Calculations on a substrate-free HfO₂ film 8 cation layers thick, cut parallel to the (100) plane of the tetragonal P42/nmc crystal (indexing cell: 3.6 × 3.6 × 5.2 Å, surface substitution: O → 2 F, count on each face: 1 per 37 Å² cell) with one-shot HSE06 on r2SCAN+rVV10 orbitals and geometries (remark: not checked against measurements; it may have no barrier to the lower form; rough, as the bare film leaves this phase; only metastable) yield an energy change from the bare film (per O replaced by 2 F, taking up HF and giving off H2O, negative if favorable) of -2.052 eV.
Calculations on a substrate-free Hf₀.₅Zr₀.₅O₂ film 6 cation layers thick, cut parallel to the (001) plane of the tetragonal P42/nmc crystal (hkl relative to a 3.6 Å × 3.6 Å × 5.2 Å cell, alternating Hf and Zr cation planes, each surface covered with 1 H₂O per 26 Å² cell) with PBEsol on r2SCAN+rVV10 geometries (remark: the same calculation in r2SCAN+rVV10 missed its lab check; the film left that phase as it relaxed, and what it became depends on the search) yield an energy change from the bare film (per H2O taken up, negative if favorable) of -1.980 eV.
Calculations on a free-standing (001) film of 6 cation layers cut from polar orthorhombic (Pca21) ZrO2 (polar axis c, 1×2 cell, with 3 × (OH⁻ added on the positive face and H⁺ added on the negative face) per 53 Å² cell) with LDA on r2SCAN+rVV10 geometries (remark: not checked against measurements; includes the effect of the field from its faces' net charge; rough, as the bare film leaves this phase) yield an energy change from the bare film (per pair of charges put on the faces, taking up H2O, negative if favorable) of -2.534 eV.